{"formula": "K3 Na2 P3 Sn1", "sg": "Cmce, No. 64", "case": "O(P), site 16g at 0.16 0.22 0.6", "xc": "r2SCAN+rVV10 with HSE06 band edges", "remark": "further charges may be stable", "number of singly occupied orbitals in the +1 charge state": 0.00, "number of singly occupied orbitals in the 0 charge state": 1}
{"formula": "Al2 Mg1 Se4", "sg": "R-3m, No. 166", "case": "(0001)-oriented surface, top layer Se, then Al, from the bulk band edges", "xc": "HSE06 hybrid DFT", "ionization potential [eV]": 5.45}
{"formula": "Co1 Ir3", "sg": "I4/mmm, No. 139", "case": "(101)-oriented surface, top layer Ir, then Ir and Ir", "xc": "r2SCAN meta-GGA", "work function [eV]": 5.14}
{"formula": "boron nitride", "sg": "F-43m, No. 216", "case": "interstitial As diffusion, zinc-blende, net charge +5", "xc": "HSE06 hybrid DFT", "remark": "In r2SCAN a form with the displaced host atom further from the guest, or the host further rearranged, lies up to 1.0 eV below the lowest compact form", "ΔEm for 3D migration [eV]": 7.37}
{"formula": "C14H14CoN2O8", "sg": "P-1, No. 2", "case": "(001)-oriented surface, top layer half a plane of O, then H, from the bulk band edges", "xc": "HSE06 hybrid DFT", "EA [eV]": 5.12}
{"formula": "sinoite (disilicon dinitride oxide)", "case": "H(i)", "xc": "HSE06 hybrid DFT", "trap level Et − Ev (-/+) [eV]": 3.87, "trap depth Ec − Et (-/+) [eV]": 2.72}
{"formula": "Hf1 V2", "sg": "I4122, No. 98", "case": "(110)-oriented surface, top layer 2 V, then Hf", "xc": "r2SCAN meta-GGA", "work function [eV]": 3.65}
{"formula": "tetragonal BaTiO3", "sg": "P4mm", "case": "(100) surface, ending in half a plane of TiO2 over BaO, from the bulk band edges", "xc": "r2SCAN meta-GGA", "EA [eV]": 3.65, "expt.": "BaTiO3 (P4mm): electron affinity 3.82 eV"}